Calculated properties

Within RPBE, zinc(II) oxide [P63mc] (B4 structure, fully relaxed (pure) shear in the (0001)[1-100] system) is found to have a true shear stress at a shear strain of 1.4% of 0.53 GPa, a true shear stress at a shear strain of 3.5% of 1.30 GPa, a true shear stress at a shear strain of 7% of 2.56 GPa, a true shear stress at a shear strain of 10.5% of 3.75 GPa, a true shear stress at a shear strain of 14% of 4.84 GPa and a true shear stress at a shear strain of 17.5% of 5.82 GPa.

Within PBEsol on HSE06 geometries, N on O's site next to interstitial H in monoclinic HfO2 [P21/c] (charge -1, spin 1/2, on the O site with 3 Hf at a mean 2.08 Å, about C1 symmetry, nucleus: Hf with 7 O at 2.06 to 2.24 Å, 3.38 Å from the atom with the most spin) (remark: this charge is never the stable one) is found to have a local spin population from Voronoi analysis of 0.038 electrons.

Within r2SCAN-D4//PBE0-D3(BJ), the gas-phase reaction Si(NCO)4 + NH3 → Si(NCO)3(NH2) + HNCO (remark: not checked against measurements) is found to have a reaction enthalpy at 298 K of 23.2 kJ mol⁻¹.

Within RPBE ΔSCF on r2SCAN+rVV10 geometries, a surface Ru atom (bonded to H and 9 Ru; level with the adsorbate-free surface's top heavy atom; one of 6 alike) beside reacted AsH3 (split into As (on Ru) and 3 × H (on Ru)) on clean (0001) surface of ruthenium (0.99 nm⁻² coverage) (remark: its lab check passed, but had no case like this; other products may be lower) is found to have an EB(Ru 3d5/2) (EF = 0, calibrated to one experimental line) of 279.70 eV and a ruthenium 3d5/2 core-electron binding energy shift (ΔCEBE) from the same level in the substrate of -0.29 eV.